r2SCAN gives F_i defect in amorphous In-Ga-Zn oxide, cation ratio In:Ga:Zn = 4:1:1 (charge -1, as a fluoride ion, with F bonded to Zn at 2.00 Å, Ga at 2.04 Å) (remark: a learned potential made the glass) a highest harmonic wavenumber of the defect's atoms, with the host held of 384 cm-1 and a Bader charge of that F of -0.82 e.
r2SCAN predicts that interstitial O in a-InGaZnO₄ cooled at a rate of 270 K ps⁻¹ (charge -2, as an oxide ion, with O bonded to Ga at 1.88 Å, Zn at 2.00 Å, Zn at 2.05 Å, Ga at 2.11 Å) (remark: a learned potential made the glass) has a highest harmonic wavenumber of the defect's atoms, with the host held of 593 cm-1 and a Bader charge of that O of -1.32 e.
r2SCAN gives interstitial O in amorphous In-Ga oxide (In:Ga = 1:2) (charge -2, as an oxide ion, with O bonded to Ga at 1.88 Å, Ga at 1.92 Å, Ga at 1.92 Å) (remark: a learned potential made the glass) a highest harmonic wavenumber of the defect's atoms, with the host held of 626 cm-1 and a Bader charge of that O of -1.31 e.
r2SCAN predicts that interstitial F in amorphous In-Ga-Zn oxide (In:Ga:Zn = 5:1:6) (charge -1, as a fluoride ion, with F bonded to Ga at 1.89 Å, Zn at 2.04 Å, In at 2.51 Å) (remark: a learned potential made the glass) has a highest harmonic wavenumber of the defect's atoms, with the host held of 514 cm-1 and a Bader charge of that F of -0.80 e.